With transition-state theory on ωB97M-V//r2SCAN+rVV10, we obtain for RuO4 adsorbed on a full inhibitor layer of butyltrihydroxysilane (bound by Si(nBu)(OH)3 → SiC4H11O3* + H*; 2.8 per nm²) on methylated amorphous SiO2 (a model of SiOCH), with 2.8 Si-CH3 and 1.4 OH per nm² (1.45 nm² cell) (remark: not checked against measurements; one patch of a glass that a learned potential made; the slab may have a lower form; with estimated vibrations) a Arrhenius activation energy of molecular desorption (250 °C) of 0.39 eV, a log10 of the rate constant of molecular desorption in s⁻¹ (150 °C) of 10.7, a log10 of the rate constant of molecular desorption in s⁻¹ (250 °C) of 11.6 and a log10 of the rate constant of molecular desorption in s⁻¹ (350 °C) of 12.2.